First-principles data

According to r2SCAN molecular dynamics, the recoil ejection of HfF5 from the surface of initially bare amorphous HfO2, then modified (O replaced by 2 F: 7.5 per nm²) (kick along the outward normal to the group HfF5 as a whole with ligands that it shared with its neighbours, which has 2 Hf-F and 4 F-Hf bonds to the surface and whose Hf lies 1.82 Å below the highest atom, 1.19 nm² cell at 0 K, one trajectory after a recoil of 16.5 eV) (remark: may be off, as the trajectory didn't conserve energy well; a learned potential made the glass) has an out-of-plane translational kinetic energy of the HfF5 group at time 15.78 fs of 14.34 eV, an out-of-plane translational kinetic energy of the HfF5 group at time 31.91 fs of 11.34 eV, an out-of-plane translational kinetic energy of the HfF5 group at time 50.57 fs of 9.06 eV, an out-of-plane translational kinetic energy of the HfF5 group at time 73.06 fs of 7.56 eV, an out-of-plane translational kinetic energy of the HfF5 group at time 95.57 fs of 6.47 eV and an out-of-plane translational kinetic energy of the HfF5 group at time 118.37 fs of 5.78 eV.